Simulation summary

## thermal ALD of MoSi2 on Si-terminated hexagonal MoSi2(10-11) from Mo(CO)6, then Si3H8, doses: 10 Pa for 2 s then 100 Pa for 10 s, with 5 s purges
a mean-field microkinetic model on optB88-vdW//rev-vdW-DF2 (worse than guessing on published processes) results
remark: this model missed its lab check; the model has no sink for the precursor's carbon, so any that stays limits growth; no growth of MoSi2; that may be false, as this functional puts deposition too far uphill
net growth per cycle (GPC) of Mo at 100 °C: 0.00 atoms/nm²
net growth per cycle (GPC) of Si at 100 °C: 0.00 atoms/nm²
net growth per cycle (GPC) of Mo at 200 °C: 0.00 atoms/nm²
net growth per cycle (GPC) of Si at 200 °C: 0.00 atoms/nm²
net growth per cycle (GPC) of Mo at 300 °C: 0.00 atoms/nm²
net growth per cycle (GPC) of Si at 300 °C: 0.00 atoms/nm²

## a single Pb adatom on bare NiSi(010), in the setting Pnma, whose b is the shortest axis
transition-state theory on RPBE with r2SCAN+rVV10's prefactor results
remark: the same calculation in r2SCAN+rVV10 missed its lab check on barriers; the thin slab distorts; the surface is metastable, as it has a lower form
hop frequency per pathway in the easiest direction at 25 °C: 48000 s⁻¹
hop frequency per pathway in the easiest direction at 100 °C: 1.5e+06 s⁻¹
hop frequency per pathway in the easiest direction at 250 °C: 8.1e+07 s⁻¹
hop frequency per pathway in the easiest direction at 400 °C: 7.2e+08 s⁻¹

## IrO2 (#136), chlorine trapped by the iridium vacancy, chlorine absorbed from gaseous Cl2 at a site bordered by 4 O, counting the cost of creating the vacancy by moving one Ir to its elemental phase
r²SCAN results
remark: not checked against measurements
E_sol (no ZPE): 6.13 eV
E_sol (with ZPE): 6.16 eV

## near-interfacial V_O in an amorphous La2O3/SiO2 bilayer, both layers amorphous, 0.3 Å deep in the a-SiO2 layer measured from interface 1, bonded to 2 La and 1 Si
HSE06 results
remark: one site in one model; shallow levels aren't counted
stable charge state at the a-La2O3 VBM: 2 e
thermodynamically stable charge state for EF at the a-La2O3 CBM: 0.00 e

## (11-20)-oriented IrAl3 surface (#194), Na3As-type structure, 17.1 Å slab, relaxed in the 1×1 cell, cut between atomic planes 2.13 Å apart, with Ir and Al outermost on both sides, for the outermost Al atom
r²SCAN results
outward displacement from the ideal bulk position: 0.15 angstrom
lateral atomic relaxation from the bulk-truncated position: 0.01 angstrom
Bader effective charge Q: 1.03 e
shortest aluminum-iridium distance: 2.5 angstrom

## CuAl2 (#140), unsupported (110) film with a thickness of 0.57 nm, made, 5 atomic planes thick, aluminum outermost on each side, initially 1.35 Å from the aluminum plane beneath, conduction along [1-1-1] at 300 K
r²SCAN results
remark: not checked against measurements
conductivity ratio σ/σ_bulk assuming equal, constant relaxation times: 0.661

## Os (P63/mmc), dissolved Ga
r²SCAN results
remark: this method missed its lab check on differences between solutes
equilibrium Ea for diffusion via vacancies, from the ground-state site: 5.79 eV

## breaking of the Si-N bond by H2PO4⁻(aq) in SiN_x modeled as the cluster Si(NH2)2(OH)-N(SiH3)2, associative alternative to the lowest reaction path identified, at 1 M etchant with 3 more explicit waters
PBE0-D3(BJ)/SMD//B3LYP-D4 results
remark: this method missed its lab check; ωB97M-V's Si-N barriers are far below those from measured etch rates
Gibbs energy of activation at 25 °C taken as the largest increase from the reactants or any preceding minimum: 33.5 kJ/mol

## MgZnO2:H (space group Pmc2₁) with H substituting 6.25% of O, [H_O] = 2.6×10²¹ cm⁻³, ordered alloy, periodic array of neutral dopants, site beside 2 Mg and 2 Zn, at the undoped r2SCAN lattice, site symmetry m, no spin-orbit coupling
LAK on r2SCAN geometries results
remark: not checked against measurements; another form is close in energy, and other methods may prefer it
ΔE_VBM (doped minus undoped, host cores aligned): -0.144 eV
VBM spectral weight: 80 %
H contribution to the valence band maximum: 0.0 %
dopant-induced CB edge shift (host-core reference): 0.381 eV
band-unfolding weight of the CBM state: 91 %
CBM weight on H: 5.5 %

## GeTe (#160), polar rhombohedral structure, in compression along [10-10], other stresses relaxed
r²SCAN results
remark: past the first instability in r2SCAN
change in volume when compressed to 24% strain: 0.8 %

## alpha-cristobalite SiO2 (101) surface carrying 4.9 × 10¹⁴ single silanols/cm², band of the rock of CH3 bonded to Si (the 3rd highest in wavenumber of 3 such; one mode per cell) at the reacting site after the step Hf-O-H* + SiMe3(NMe2) → Hf-O-SiMe3* + HNMe2 (earlier: HfCl4 binds at O-H and loses Cl as HCl, then H2O replaces the grafted group's Cl with OH, releasing HCl (three times)), computational cell 1.6 nm² in area
GGA-PBEsol results
remark: such values missed their lab check in r2SCAN+rVV10; another conformer than in r2SCAN+rVV10; the product may have lower forms
band position (harmonic approximation): 637 cm^-1

## Si(100)-(2×1):H with one H bonded to each Si of every dimer, band of the rock of CH3 bonded to O (mixed with the O-C stretch of CH3 bonded to O; 7 modes per cell) at the reacting site after the step Si-H* + Hf(OMe)4 → Si-Hf(OMe)3* + MeOH, computational cell 1.2 nm² in area
rev-vdW-DF2 results
remark: not checked against measurements; the product may have lower forms
IR intensity per cell with the field normal to the surface: 6.1 km/mol

## amorphous Ga-Zn-O with Ga:Zn = 1:1, O atom (bonded to 2 Ga and 2 Zn; to 1 Ga and 2 Zn without the defect; 3.30 Å from the defect) at interstitial H (charge -1; as a hydroxyl; nearest metals Zn at 2.2 Å, Zn at 2.3 Å, Ga at 2.4 Å, Ga at 2.5 Å and Zn at 2.6 Å)
r²SCAN results
remark: not checked against measurements; a learned potential made the glass; metals trap two of the electrons; includes a lasting rearrangement of the glass; without the cell's charged background, about 0.2 eV higher per unit of positive charge; with the core hole its sign may differ
initial-state oxygen 1s core-electron binding energy minus its mean value in the film without defects: -0.01 eV
ΔEB(O 1s, initial state) with respect to the same site in the defect-free cell: -0.15 eV

## HfO2 (#29), Ta incorporated on the Hf sublattice, charge -1, spin 1, about C1 symmetry, nucleus: O with 3 Hf at 2.14 to 2.20 Å and 1 Ta at 2.17 Å, 2.17 Å from the atom with the most spin
PBEsol on HSE06 geometries results
remark: the electron may be partly the host's own
a_iso(¹⁷O): 1.69 MHz
uniaxial hyperfine constant b of the oxygen-17 nucleus (A∥ = a + 2b): 1.29 MHz
¹⁷O quadrupole coupling constant: -0.95 MHz
Voronoi atomic spin population ρ: 0.060 electrons

## amorphous In-Zn-O with In:Zn = 1:1, In atom (bonded to 6 O; 3.95 Å from the defect) at interstitial H (charge -1; as a hydroxyl; nearest metals In at 2.6 Å, Zn at 2.6 Å, In at 2.6 Å, In at 2.9 Å and Zn at 2.9 Å)
HSE06 on r2SCAN geometries results
remark: such values missed their lab check, which had only other elements; a learned potential made the glass; metals trap two of the electrons, and in HSE06 such forms are almost never as stable as charge +1; includes a lasting rearrangement of the glass
indium-115 quadrupolar coupling C_Q: 323 MHz

## anatase TiO2:W (I41/amd) with W_Ti on 6.25% of Ti sites, 1.8×10²¹ cm⁻³, without spin-orbit coupling, periodic arrangement of neutral dopant atoms, undoped bulk r2SCAN cell dimensions
TASK on r2SCAN geometries results
remark: the same calculation in HSE06 missed its lab check
theoretical energy gap change due to doping, between the band edges of host character: 0.024 eV

## Re (#194), unsupported nanowire of diameter 0.46 nm with its axis along [0001], made, 5 atoms per unit cell
RPBE on rescaled r2SCAN geometries results
remark: not checked against measurements; the relaxation wasn't fully converged
energy per atom relative to the bulk crystal at 0 K: 2.720 eV atom⁻¹
(E − E_bulk)/A at 0 K (A the nominal surface area): 3.34 J/m²

## Co (#194), P interstitial, ferromagnetic phase, P at its ground-state site, 8 Co in its first shell, P2 gas as the phosphorus source
RPBE results
remark: not checked against measurements
E_sol (no ZPE): 1.16 eV
E_sol (with ZPE): 1.21 eV

## amorphous In-Ga-Zn-O (In:Ga:Zn = 1:2:1), O atom (neighbours Ga at 1.84 Å (which has 4 O), Zn at 2.00 Å (4 O), In at 2.07 Å (6 O)), non-defective cell, melt-quench realization 6, spectrum broadened by 1 eV, photon energies calibrated using the experimental ZnO peak
r2SCAN with a full core hole results
remark: not checked against measurements; a learned potential made the glass
O K-edge absorption cross section at the 1st of 3 peaks: 1.00 Mb
maximum cross-section σ_max of O K-edge absorption peak 2 of 3: 0.63 Mb
O K-edge XANES peak cross-section (peak 3 of 3): 0.40 Mb

## ligand-exchange pathway from MoOF4 + TiCl4 to MoOClF3 + TiCl3F in the gas phase
PBE0-D3(BJ)//ωB97X-D3(BJ) results
remark: not checked against measurements; part of the path wasn't followed, so the barrier may be higher
enthalpy of the singlet transition state relative to the separated reactants at 298 K: 23.7 kJ/mol

## β-Si3N4(0001) with respective NH2 and NH surface densities of 6.0 and 6.0 nm⁻², reaction N-H* + Si(OMe)4 → N-Si(OMe)3* + MeOH (first ligand exchange), simulation box cross-sectional area: 1.50 nm2
transition-state theory on r2SCAN+rVV10 results
remark: this method missed its lab check on barriers; a higher saddle may lie on the way
log10 of the rate constant (s⁻¹) for reaction from the adsorbed state at 100 °C: -0.7
log10 of the rate constant (s⁻¹) for reaction from the adsorbed state at 200 °C: 2.1
log10 of the rate constant (s⁻¹) for reaction from the adsorbed state at 300 °C: 3.9
log10 of the rate constant (s⁻¹) for reaction from the adsorbed state at 400 °C: 5.1

## monoclinic ZrO2 (P21/c), C on O's site next to N on O's site, charge 0, spin 1/2, on the O site with 4 Zr at a mean 2.21 Å and the O site with 3 Zr at a mean 2.09 Å, about C1 symmetry, nucleus: C with 1 N at 1.41 Å and 4 Zr at 2.13 to 2.46 Å, part of the defect, 1.41 Å from the atom with the most spin
r2SCAN on HSE06 geometries results
remark: this charge is never the stable one
Voronoi atomic spin population ρ: 0.354 electrons

## zinc blende AlN with Li on 8.33% of the cation sites and V on 8.33% of the cation sites, stress-free, one quasi-random Al40Li4V4N48 cell
r2SCAN+rVV10 results
remark: an electronic state is unsure
cell volume per cation: 21.07 Å^3

## free-standing (-111) slab of monoclinic (P21/c) HfO2 with 6 cation layers, unpassivated slab, 2×1 in-plane supercell, 2 La in place of Hf and 1 missing O per 87 Å², dopants in the second cation plane
r2SCAN+rVV10 results
remark: not checked against measurements
dopant solution energy (source: hexagonal La2O3, sink: monoclinic HfO2): 1.112 eV per La
Δ(E_vac,near − E_vac,far) on doping (faces near to and far from the dopants): -0.18 eV